Computed values

## amorphous SiO2 with a surface Si-CH3 density of 4.1 nm⁻², C atom (in C11H20O2; bonded to 2 C and O) of reacted 2,2,6,6-tetramethyl-3,5-heptanedione (enol) (turned into C12H23O2 (with CH3 from the slab, on Si)), coverage 0.34 per nm²
PBEsol ΔSCF on r2SCAN+rVV10 geometries results
remark: its lab check passed, but had no case like this; one small patch, and a learned potential made the glass; other products may be lower
C 1s core-level binding energy (CLBE, from the surface's pre-adsorption vacuum level, aligned to one measured peak): 290.58 eV

## Ru(0001) (clean surface), C atom (bonded to H, N and C, and to Ru of the surface; one of 2 alike) of intact adsorbed imidazole, coverage 0.99 per nm²
r2SCAN ΔSCF on r2SCAN+rVV10 geometries results
remark: its lab check passed, but had no case like this
C 1s XPS peak position on a Fermi-referenced binding-energy scale calibrated with one measured line: 284.91 eV

## Mo(110) with half a monolayer of O adsorbed at three-fold hollows in a (2×1) pattern, C atom (bonded to 2 H, C and Al; C-C 1.53 Å, C-Al 1.97 Å) of intact adsorbed AlEt3, coverage 0.89 per nm²
r2SCAN ΔSCF on r2SCAN+rVV10 geometries results
remark: its lab check passed, but had no case like this; at best metastable, as a reacted form is lower
C 1s XPS peak position on a Fermi-referenced binding-energy scale calibrated with one measured line: 283.17 eV

## hydroxyl-covered monoclinic HfO2(-111) with OH densities of 2.3 nm⁻² (terminal) and 2.3 nm⁻² (bridging), C atom (in CH3O3S; bonded to 3 H and S) of reacted MeSO3H (split into CH3O3S (on Hf) and H (on O)), coverage 0.76 per nm²
HSE06 ΔSCF on r2SCAN+rVV10 geometries results
remark: its lab check passed, but had no case like this; other products may be lower
C 1s core-level binding energy (CLBE, from the surface's pre-adsorption vacuum level, aligned to one measured peak): 290.75 eV